Computed values

[r2SCAN] CsIO₃ [R3m], -1.6% biaxial strain in the (0001) plane (remark: without LO-TO splitting): top zone-centre optical mode = 770 cm^-1
[PET-MAD-S 1.6 (machine-learned potential)] KRb5Ag2Br4 [C2/m] (remark: without LO-TO splitting): top zone-centre optical mode = 99 cm^-1
[PET-OMAD-S (machine-learned potential)] Ga₅BP₄Sb₂ [P3m1] (remark: without LO-TO splitting): top zone-centre optical mode = 559 cm^-1
[AM05] Na₂H₂Te [C2/c] (remark: without LO-TO splitting): top zone-centre optical mode = 3845 cm^-1
[rVV10] Zn₂Pb₄I₁₁Br [Pm] (remark: without LO-TO splitting): top zone-centre optical mode = 270 cm^-1
[PBEsol] Sc₄As₃S [Cmmm] (remark: without LO-TO splitting): top zone-centre optical mode = 287 cm^-1
[PET-OMat-S (machine-learned potential)] CsNa2Bi [Fm-3m] (remark: without LO-TO splitting): top zone-centre optical mode = 117 cm^-1
[r²SCAN+D3(BJ)] C₂₈H₂₄N₂O₄S₄ [P1̄], at 2 GPa (remark: without LO-TO splitting): top zone-centre optical mode = 3246 cm^-1
[SevenNet-l3i5 (machine-learned potential)] MoGaOF2 [P4/mmm] (remark: without LO-TO splitting): top zone-centre optical mode = 388 cm^-1
[PET-OMat-S (machine-learned potential)] BeSnZnSe3 [P3m1] (remark: doubtful: it relaxed to a cell whose proportions differ from the given one's by over 8%; without LO-TO splitting): top zone-centre optical mode = 498 cm^-1
[PET-MAD-S 1.6 (machine-learned potential)] Ba2HfSe4 [I4/mmm] (remark: without LO-TO splitting): top zone-centre optical mode = 220 cm^-1
[HISS] MgNbCu₂ [Fm3̄m] (remark: without LO-TO splitting): top zone-centre optical mode = 301 cm^-1
[PET-OMat-S (machine-learned potential)] Mo4Al2CN [P-31m] (remark: without LO-TO splitting): top zone-centre optical mode = 639 cm^-1
[MACE-MPA-0 (machine-learned potential)] Sr5O4Se [C2/m] (remark: without LO-TO splitting): top zone-centre optical mode = 372 cm^-1
[PBEsol] K2ZnSnSe4 [I-42m] (remark: without LO-TO splitting): top zone-centre optical mode = 247 cm^-1
[PET-OMAD-S (machine-learned potential)] BaAg₂HfSe₄ [I222] (remark: without LO-TO splitting): top zone-centre optical mode = 229 cm^-1